Q: What does transition-state theory on optB88-vdW//r²SCAN+rVV10 (no better than guessing on published processes) give for the initial uptake of HfCl4 after the inhibitor N,N-dimethylaniline (100 Pa; a layer with a one-molecule gap in each cell wherever it stays) on bare Ru(0001) versus amorphous HfO2 with 6.7 OH per nm² (precursor at 10 Pa) (remark: r2SCAN+rVV10 missed its lab check on sticking probabilities; first steps on ideal surfaces, not a film's selectivity; one patch of a glass that a learned potential made; this approach missed its lab check on selectivity; uptake on HfO2 may be too high; uptake on Ru(0001) may be too high)?
A: The log10 of the Ru(0001)/HfO2 uptake rate ratio at 150 °C is 0.0, the log10 of the Ru(0001)/HfO2 uptake rate ratio at 250 °C is 0.0 and the log10 of the Ru(0001)/HfO2 uptake rate ratio at 350 °C is 0.0.

Task: estimate the rev-vdW-DF2 result for F absorbed interstitially just under the Si-terminated (112) surface of MoSi2 (tetragonal) (1.2 F nm⁻², minimum-energy subsurface site no deeper than 2.15 Å) (remark: a host atom moved far off its site).
Answer: greatest distance moved by a host atom 1.20 Å and deformation energy E_def of the host lattice 1.68 eV

Task: estimate the r²SCAN + Boltzmann transport result for (110) face of CsCl-type NiAl with an isolated N adatom in each surface cell (surface cell area 93 Å²) (remark: this method missed its lab check on pure metals).
Answer: diffuse scattering fraction 1 - p (0 for specular scattering) 0.557, surface-scattering contribution to the resistivity–thickness product per surface, thick-film limit, averaged over current directions 7.71 μΩ cm nm, surface-scattering contribution to the resistivity–thickness product per surface, thick-film limit, current along [001] 3.90 μΩ cm nm, surface-scattering contribution to the resistivity–thickness product per surface, thick-film limit, current along [1-10] 11.56 μΩ cm nm, σ_diff per defect 32.7 Å² and Δ(ρd) at 1 defect/nm², relative to the clean surface 4.53 μΩ cm nm

Q: What does DFT-HSE06 give for the fluorine–carbon complex (F_O–C_O) in monoclinic Ga2O3 (charge 0, spin 1/2, on the O site with 3 Ga at a mean 1.91 Å and the O site with 3 Ga at a mean 1.87 Å, about C1 symmetry, nucleus: O with 3 Ga at 1.87 to 1.93 Å, 3.04 Å from the atom with the most spin) (remark: this charge is never the stable one)?
A: The ¹⁷O A-tensor eigenvalue of smallest magnitude is -3.71 MHz, the ¹⁷O HFC principal value Aii (second largest in magnitude) is -3.88 MHz, the principal component of A(¹⁷O) with the largest absolute value is -10.6 MHz and the A_iso^core(¹⁷O) is 1.53 MHz.

Q: What does ωB97X-D3(BJ) give for the reactant complex of the gas-phase oxidative addition Rh(acac)(CO) + SiH2Cl2 → Rh(SiH2Cl)(acac)Cl(CO) (singlet; acac: acetylacetonate)?
A: The S_rel (298 K, 1 bar, separated reactants as zero) is -172.4 J/(mol K), the d(O–Si) of the additional bond between the reactants is 2.24 Å, the Mayer bond order of the additional O–Si bond between the two reactants is 0.23 and the Hirshfeld fragment charge (first reactant) is 0.01 e.

Task: estimate the r²SCAN with half a core hole result for the O atom (of those within 4 Å) whose 1s level changes most at an O vacancy (charge 0) in In-Zn-O in the amorphous phase (In:Zn at. ratio 1:3) (remark: such values missed their lab check; a learned potential made the glass; most sites may ionize in a larger cell; some sites aren't minima in HSE06; some sites include a lasting rearrangement of the glass).
Answer: 1σ scatter of the O K-edge XAS center-of-gravity shift over 16 sites 0.15 eV, O K-edge XAS center-of-mass shift vs. the same atom with no defect (avg. of the 3 sites with 3 O–In and 1 O–Zn bonds) -0.12 eV, O K-edge XAS center-of-mass shift vs. the same atom with no defect (avg. of the 8 sites with 1 O–In and 3 O–Zn bonds) -0.11 eV and shift of the centroid of the O K-edge absorption (relative to the same atom without the defect, mean over the 3 sites where it's bonded to 4 Zn) -0.06 eV

Task: estimate the PBE0-D3(BJ)//ωB97X-D3(BJ) result for the gas-phase dissociative ionization e⁻ + HfCl4(NMe3) → HfCl4⁺ + NMe3 + 2 e⁻ (remark: not checked against measurements).
Answer: thermochemical threshold at 0 K 12.25 eV

Task: estimate the r²SCAN+rVV10 result for polar α-In2Se3-type monolayer Ga2S3 covered with a monolayer of MoS2 (2×2 on √3×√3 cells, rotated by 30°, the polar layer strained to fit) (remark: not checked against measurements).
Answer: biaxial strain of the α-In2Se3-type Ga2S3 layer 1.92 %, magnitude of the electrostatic potential step across a lone α-In2Se3-type Ga2S3 layer on this lattice 1.538 V and in-plane biaxial strain of the MoS2 layer 0.00 %

Task: estimate the transition-state theory on rev-vdW-DF2//r²SCAN+rVV10 result for the reaction [S]* + HfCp(OMe)3 → OMe* + [S]Hf(C5H5)(OMe)2 (HfCp(OMe)3 = (cyclopentadienyl)trimethoxohafnium) at a full inhibitor layer of butanethiol (bound by BuSH → C4H9* + S* + ½ H2; 2.7 per nm²) on bare W(110) surface (at a gas pressure of 10 Pa, in a 1.48 nm² simulation cell) (remark: not checked against measurements; no saddle was found; the products lie above the transition state; with estimated vibrations).
Answer: log10 of the net rate per site in s⁻¹ at 150 °C, ignoring competing reactions -46.0, log10 of the net rate per site in s⁻¹ at 250 °C, ignoring competing reactions -36.5 and log10 of the net rate per site in s⁻¹ at 350 °C, ignoring competing reactions -30.2

Q: What does RPBE give for one Cu adatom on pseudomorphic 2 ML Cu/Co(0001) (remark: the added element's arrangement is assumed)?
A: The shortest distance to an Cu atom at the transition state of the lowest-barrier hop is 2.37 Å, the elevation above the unadsorbed surface's outermost atom at the activated state of the easiest hop is 1.90 Å, the net atomic charge from Bader analysis at the saddle of the easiest hop is 0.05 e and the size of the adatom's Hirshfeld spin moment at the activated state of the easiest hop is 0.03 μB.

Q: What does scalar-relativistic r²SCAN give for an isolated pair of neutral N and I atoms (lowest electronic state found, positive if the I end is positive)?
A: The dipole moment at a separation of 1.1 Å is 1.17 D, the dipole moment at a separation of 1.2 Å is 1.76 D, the dipole moment at a separation of 1.3 Å is 2.16 D, the dipole moment at a separation of 1.4 Å is 2.38 D, the dipole moment at a separation of 1.5 Å is 2.47 D and the dipole moment at a separation of 1.6 Å is 2.44 D.

Q: What does r²SCAN+rVV10 give for (001)-oriented polar orthorhombic Hf0.5Zr0.5O2 (space group Pca2_1) between short-circuited (110)-oriented molybdenum electrodes (thickness 8 cation layers, ordered alloy, bcc-Mo strained to the film's in-plane lattice, single domain, abrupt interfaces, cubic fluorite as the polarization reference, top interface enriched by 1/2 H per outermost cation, polarization pointing up) (remark: not checked against measurements; includes any change in the interface's reconstruction)?
A: The energy change from the stoichiometric interface (relative to H2 at 0 K, uncorrected) is -0.75 eV per H added.

Q: What does ωB97M-V/C-PCM//B3LYP-D4 give for the wet chemical oxidation of the Si-Si bond of Si(SiH3)F2-SiH3 (Si cluster model) with aqueous Cl2 (explicit solvation by 3 extra waters, 1 molar etchant, oxidation in more than one elementary step) (remark: this method missed its lab check; the change with temperature is unreliable)?
A: The log10 of the pseudo-first-order Eyring rate constant per bond in s⁻¹ at 80 °C and 1 mol/L etchant is -0.4.

Q: What does r²SCAN+rVV10 give for the (211) surface of antipolar orthorhombic (Pbca) HfO2 (long axis a, with water at a chemical potential of -1.5 eV from a free molecule's energy at 0 K, lowest termination found) (remark: this method missed its lab check)?
A: The surface energy is 1.59 J/m².

Q: What does r²SCAN + Boltzmann transport with a constant mean free path give for La3ZrSb5 (P63/mcm) (r2SCAN structure) (remark: this method missed its lab check; without dispersion, so weakly bound layers or chains may lie too far apart; may not be converged; the bands' parts of the mean Hall coefficient nearly cancel, so unequal scattering could change even its sign; so anisotropic that a polycrystal's value can lie far from the mean)?
A: The low-field ordinary Hall constant at 295 K for a field applied along the a direction (positive if hole-like) is 7.82 ×10⁻¹⁰ m³/C, the ordinary part of the weak-field Hall coefficient at 295 K for H//c (RH < 0 if electron-like) is -15.4 ×10⁻¹⁰ m³/C and the ordinary Hall effect (OHE) coefficient averaged over orientations at 295 K (weak field, negative for electrons) is 0.090 ×10⁻¹⁰ m³/C.

Q: What does DFT-r2SCAN give for cubic Ir (Fm-3m, #225) (uniaxial strain εzz, z ⊥ (100), εxx = εyy = εxy = 0) (remark: past the first instability in r2SCAN)?
A: The spacing of the Ir-Ir neighbours stretched most by the load at 30% strain in tension is 3.152 Å.

Q: What does r²SCAN on r²SCAN+rVV10 geometries give for a freestanding (001)-oriented monoclinic Hf0.5Zr0.5O2 (P21/c) thin film with a thickness of 2 cation layers (alternating Hf/Zr layers, 2 substitution(s) of 2 F for one O per 27 Å² cell on each side) (remark: not checked against measurements)?
A: The surface energy γ (mean of both faces, relative to the crystal and free HF and H2O at 0 K) is -1.11 J m-2, the energy with respect to the bulk monoclinic (P21/c) phase and isolated HF and H2O molecules at 0 K is -922.7 meV per cation, the polymorph energy of the bulk from which the slab was cut, measured from the monoclinic (P21/c) bulk is 0.3 meV per cation, the reaction energy ΔEr of the pristine film with HF, releasing H2O, per O replaced by 2 F (negative if favourable) is -2.498 eV and the magnitude of the vacuum-level step across the film is 0.11 eV.

Q: What does PBE0-D3(BJ) give for gaseous Hf(NMe2)2?
A: The Hf-N bond length (central atom to ligand) is 1.986 Å, the intrinsic atomic orbital charge on the central Hf is 0.54 e and the QTAIM atomic charge q(Hf) at the central atom is 1.22 e.

Task: estimate the r²SCAN-D4//ωB97X-D3(BJ) result for the reaction ZrCl4(NH3)(g) + e⁻ → ZrCl4⁻(g) + NH3⁺(g) + e⁻ (remark: not checked against measurements).
Answer: thermochemical threshold at 0 K 9.32 eV

Task: estimate the r²SCAN+rVV10 result for the etch step *Ga + *OH + HF(g) + H2O(g) → *Ga-F + H2O(g) + H2O(g) (HF turning OH into H2O, with H2O as the proton's relay) on GaN(10-10), with one OH on each top Ga and one H on each top N (0.99 nm² cell).
Answer: ΔE_ZPE, adsorbed reactant to TS -0.10 eV, ZPE correction to the transition-state energy relative to the separated reactants 0.09 eV, ZPE correction to the coadsorption energy of both molecules before reaction 0.19 eV and ZPE contribution to the overall reaction energy (reactants and products both separated) 0.00 eV

Task: estimate the ωB97M-V//ωB97X-D3(BJ) result for gaseous Bi(SiH3)3 (name: tris(silyl)bismuth).
Answer: Bi 6p character of the orbital vacated on vertical ionization 57 %, Si 3p character of the orbital vacated on vertical ionization 17 %, H 1s character of the orbital vacated on vertical ionization 12 %, Bi 6s character of the orbital vacated on vertical ionization 10 % and √⟨r²⟩ of the orbital emptied upon vertical ionization 2.1 Å

Q: What does scalar-relativistic MP2 give for an isolated system of one neutral cobalt atom and one neutral antimony atom (lowest state found, E(AB) − E(A) − E(B)) (remark: not checked against measurements; less sure, as one determinant describes the pair poorly)?
A: The interatomic potential energy U(r) at r = 1.2 Å is 61.82 eV.

Task: estimate the DFT-PBEsol result for Mo on Al's site in α-Al2O3 (R-3c) (charge +3).
Answer: nearest-neighbor Mo–O distance (3 O atoms) 1.83 Å, Mo–O stretching force constant for the 3 nearest O neighbors 19.6 eV/Å², Mo–O distance (4th to 6th nearest O atoms) 1.98 Å and Mo–O stretching force constant for the 4th to 6th nearest O atoms 7.4 eV/Å²

Q: What does r²SCAN+rVV10//rev-vdW-DF2 give for the reaction Ru(CH2CHCHCH2)(PhEt)* → Ru(CH2CHCHCH)(PhEt)* + H* on Ru(0001) precovered with 7.5 NH per nm² (1.59 nm² cell, PhEt: ethylbenzene) (remark: the same calculation in rev-vdW-DF2 missed its lab check on clean surfaces' barriers)?
A: The barrier height from the adsorbed reactant to the transition state is 0.68 eV, the ETS relative to the gas-phase reactant is -0.90 eV and the transition-state energy relative to that on the clean surface, both referenced to the gas phase is 2.58 eV.

Q: What does LAK on r²SCAN geometries give for an O atom (of a hydroxyl; neighbours Zn at 2.03 Å (which has 4 O), In at 2.21 Å (6 O), In at 2.62 Å (6 O); H at 0.978 Å; 0.98 Å from the defect) at an O vacancy holding two H (charge +2; as one H on metal and a hydroxyl; the missing O was bonded to 1 In, 1 Ga and 2 Zn; nearest metals Ga at 1.8 Å, Zn at 2.1 Å, In at 2.3 Å, Zn at 2.5 Å and Zn at 3.3 Å) in amorphous InGaZnO4 (cooled at 270 K/ps) (remark: such values missed their lab check; a learned potential made the glass)?
A: The NQCC C_Q for ¹⁷O is -4.47 MHz and the EFG asymmetry parameter η is 0.26.

Task: estimate the harmonic transition-state theory on rev-vdW-DF2 result for the reaction Ta((CH3)3CN)(NH2)* → Ta((CH3)3CN)* + NH2* on N-terminated ε-TaN(10-11) (remark: this method missed its lab check on barriers).
Answer: log10(k1/s⁻¹), forward step, T = 200 °C 2.8, log10(k1/s⁻¹), forward step, T = 300 °C 4.6, log10(k1/s⁻¹), forward step, T = 400 °C 5.9 and log10 of the reverse rate coefficient in s⁻¹ per surface site at 300 °C, for unit coverages of the reacting species 6.8

Task: estimate the DD-r²SCAN result for chromium on the aluminum site (Cr_Al) in wurtzite AlN (ground-state structure at each charge state q) (remark: not checked against measurements).
Answer: (0/-) CTL above the VBM 4.12 eV, d(ET − EV)/dp, 0/-1 level 21 meV/GPa and d[EC − ε(0/-1)]/dP 23 meV/GPa

Task: estimate the r²SCAN+rVV10 on rescaled rev-vdW-DF2 geometries result for one As atom filling a single Co vacancy 0.1 Å beneath the Co/Si-terminated (100) facet of CoSi (remark: the same calculation in rev-vdW-DF2 missed its lab check on pure metals; the slab may have a lower magnetic state; metastable, as the impurity lies lower away from the site).
Answer: segregation energy ΔE_seg referenced to a like site 4.3 Å beneath the surface (negative values favour this site) -4.52 eV

Q: What does DFT (LDA) give for a parallel bilayer of BN sliding from Ab Bc to Ab Ca stacking (at -4% biaxial strain, sites lettered from the bottom, anions in capitals) (remark: not checked against measurements)?
A: The lattice parameter fixed to that of the isolated monolayer at the same strain is 2.390 Å, the change in the potential step ΔV = V(vacuum above) − V(vacuum below) is -244.3 mV, the switchable out-of-plane polarization P_2D (half the absolute change in dipole per area) is 1.082 pC/m, the sliding activation barrier Ea is 3.84 meV per unit cell, the area-normalised energy barrier to interlayer sliding is 0.777 meV/Å^2 and the max. interlayer shear stress is 280 MPa.

Task: estimate the DFT-PBEsol result for polar orthorhombic (Pca21) HfO2 with Cr on 6.25% of the cation sites and compensating vacancies on 1.56% of the O sites (stress-free, one quasi-random Hf30Cr2O63 cell).
Answer: direction-averaged clamped-strain static permittivity 21.8, static dielectric constant along the long a axis at fixed strain 19.6, ε22(0), electronic plus ionic, at fixed strain 23.8 and static k value along the polar c axis at fixed strain 21.9

Task: estimate the LAK result for Al substituting for Ti in a stack of amorphous HfO2 sandwiched between TiN(111) electrodes, with 5.2 nm⁻² of excess O (interface 1, electrode-side interfacial plane, coordination 3 N + 3 O, 8.6×10^13 cm^-2) (remark: one site in one model).
Answer: net atomic charge of Al from Bader analysis 2.57 e

Q: What does ωB97M-V//ωB97X-D3(BJ) give for the gas-phase formation of Nb(CH3O)4Cl and SiH2ClOCH3 from Nb(CH3O)5 and SiH2Cl2 via ligand exchange?
A: The Eckart transmission coefficient for the highest-energy transition state at 100 °C is 1, the Eckart transmission coefficient for the highest-energy transition state at 200 °C is 1, the Eckart transmission coefficient for the highest-energy transition state at 300 °C is 1 and the Eckart transmission coefficient for the highest-energy transition state at 400 °C is 1.